Simulation summary

disordered RuO2 on Ru(0001) with an OH density of 3.8 nm⁻² (ruthenium native-oxide model), reaction RuO4 → RuO3* + O*, lateral cell area: 1.57 nm² by rev-vdW-DF2//r²SCAN+rVV10 (remark: not checked against measurements; its electronic state is in doubt; one patch of a glass that a learned potential made) => energy change of reaction from isolated reactants to adsorbed products -1.21 eV
amorphous HfO2 with 6.7 OH per nm², Si atom (bonded to 4 O, and to O of the surface) of intact adsorbed Si(OEt)4, coverage 0.84 per nm² by r²SCAN on r²SCAN+rVV10 geometries (remark: one small patch, and a learned potential made the glass; a bond of the surface opens) => net Bader charge of the silicon atom in the ground state 3.21 e, Bader charge on core-ionised Si, counting the hole's positive charge 3.35 e, core-hole-induced increase in the adsorbate's Bader electron count (overestimates CT) 0.23